First-principles data

MgO (magnesium oxide) (Fm-3m), Zn_i defect, charge +2, no free-carrier scattering, 1e20 defects/cm³ by r2SCAN + T-matrix and Boltzmann transport (remark: this method missed its lab check on dopants that give free carriers; the defect's scattering is probably a little low) -> lattice thermal conductivity κL at 300 K for a boundary mean free path of 20 nm 13.9 W m⁻¹ K⁻¹, lattice thermal conductivity κL at 300 K for a boundary mean free path of 100 nm 20.0 W m⁻¹ K⁻¹, lattice thermal conductivity κL at 300 K for a boundary mean free path of 1000 nm 25.0 W m⁻¹ K⁻¹
wurtzite aluminum nitride (P6_3mc), Li_i defect, charge +1, no free-carrier scattering, 1e20 defects/cm³, averaged over directions by HSE06 (partly with r2SCAN force constants) + T-matrix and Boltzmann transport (remark: the same calculation in r2SCAN missed its lab check on dopants that give free carriers; the defect's scattering is probably a little low) -> phonon thermal conductivity at 300 K including only the defect's force-constant perturbation and not its mass 253 W m⁻¹ K⁻¹
diamond cubic Si (Fd-3m), Mo on Si's site, neutral, 2 unpaired electrons by HSE06 (partly with r2SCAN force constants) + T-matrix and Boltzmann transport (remark: the same calculation in r2SCAN missed its lab check; leaves out scattering by the defect's spin or reorientation; rough, as it's largely extrapolated to long waves; from a small supercell, whose images affect the defect strongly) -> lattice thermal conductivity at 300 K for a defect concentration of 1 × 10²¹ cm⁻³ 26.1 W m⁻¹ K⁻¹
4H-SiC (P63mc), Hf on Si's site, 4H polytype, quasi-cubic (k) Si site, neutral, 1e20 defects/cm³, averaged over directions by PBEsol (partly with r2SCAN force constants) + T-matrix and Boltzmann transport (remark: the same calculation in r2SCAN missed its lab check; from a small supercell, whose images affect the defect strongly) -> lattice thermal conductivity κL at 300 K in the mass-only approximation for defect scattering 136 W m⁻¹ K⁻¹, phonon thermal conductivity at 300 K with defect-induced force-constant changes but no mass difference 231 W m⁻¹ K⁻¹